Computed values

Task: estimate the r²SCAN result for Sr2TmRuO6 (P21/c) (remark: 4f moments left out).
Answer: net magnetic moment 0.00 μB per atom

Task: estimate the PBEsol result for tetragonal Ca38Mn7Bi15N15 (#123).
Answer: net magnetic moment 0.00 μB per atom

Q: What does r²SCAN give for Ta7Si (P4/mbm)?
A: The net magnetic moment is 0.00 μB per atom.

Q: What does PBEsol give for rhombohedral V12Cu3Ga4AlN4 (#146)?
A: The net magnetic moment is 0.00 μB per atom.

Task: estimate the r²SCAN+rVV10 result for monoclinic CrP4 (#14).
Answer: net magnetic moment 0.47 μB per atom

Task: estimate the r²SCAN result for Ti3C (Fddd).
Answer: net magnetic moment 0.00 μB per atom

Q: What does r²SCAN give for tetragonal LiFe2Pt9 (#123)?
A: The net magnetic moment is 0.75 μB per atom.

Q: What does HSE06 give for monoclinic ZrTa2O6 (#14)?
A: The net magnetic moment is 0.00 μB per atom.

Task: estimate the r²SCAN result for trigonal MnCo2AlGe2 (#164).
Answer: net magnetic moment 0.77 μB per atom

Task: estimate the r²SCAN+rVV10 result for tetragonal Zn3Fe2Ga4Te12 (#121).
Answer: net magnetic moment 0.00 μB per atom

Q: What does r²SCAN+rVV10 give for hexagonal Bi (#186)?
A: The net magnetic moment is 0.00 μB per atom.

Q: What does r²SCAN+rVV10 give for ScP (P63/mmc)?
A: The net magnetic moment is 0.00 μB per atom.